Simulation summary

compound, system, functional, remark, electric quadrupole interaction constant C_Q(⁶⁷Zn) [MHz], electric-field-gradient (EFG) asymmetry η
a-GaZnO (Ga:Zn = 1:5), "Zn atom (with a share of the trapped electrons; neighbours O at 1.79, 1.83 and 2.50 Å; nearest metal Zn at 2.81 Å; 2.21 Å from the defect) at an O vacancy (charge 0; the missing O was bonded to 1 Ga and 2 Zn; nearest metals Ga at 1.5 Å, Zn at 1.5 Å, Zn at 2.2 Å, Zn at 3.2 Å and Zn at 3.6 Å)", LAK on r2SCAN geometries, such values missed their lab check; a learned potential made the glass, -56.6, 0.02